DFT results

θ-Al2O3 (C2/m), interstitial H next to interstitial H, charge -1, spin 1/2, about C1 symmetry, nucleus: O with 3 Al at 1.76 to 1.83 Å, 2.53 Å from the atom with the most spin by r²SCAN on HSE06 geometries (remark: this charge is never the stable one) → ¹⁷O NQCC 3.48 MHz, net unpaired spin inside the atomic Voronoi polyhedron 0.039 electrons
ordered Hf₀.₅Zr₀.₅O₂ (Pc), V_{O}–Sc_{Hf} complex, polar orthorhombic phase, Hf and Zr in alternate (001) planes, charge 0, spin 1/2, on the O site with 2 Hf and 1 Zr at a mean 2.11 Å, about C1 symmetry, nucleus: O with 2 Zr at 2.05 to 2.16 Å and 1 Hf at 2.10 Å, 4.84 Å from the atom with the most spin by r²SCAN on HSE06 geometries → ¹⁷O NQCC 1.20 MHz, net unpaired spin inside the atomic Voronoi polyhedron 0.040 electrons
monoclinic HfO₂ (P2₁/c), Cuᵢ–Al_{Hf} complex, charge +3, spin 1/2, about C1 symmetry, nucleus: O with 1 Cu at 1.80 Å, 1 Al at 2.18 Å and 2 Hf at 2.23 to 2.36 Å, 2.61 Å from the atom with the most spin by r²SCAN on HSE06 geometries → ¹⁷O NQCC -6.69 MHz, net unpaired spin inside the atomic Voronoi polyhedron 0.035 electrons
monoclinic ZrO₂, Se_{O} center, charge +1, spin 1/2, on the O site with 3 Zr at a mean 2.09 Å, about C1 symmetry, nucleus: O with 3 Zr at 2.09 to 2.20 Å, 2.58 Å from the atom with the most spin by r²SCAN on HSE06 geometries (remark: this charge is never the stable one) → ¹⁷O NQCC -1.15 MHz, net unpaired spin inside the atomic Voronoi polyhedron 0.049 electrons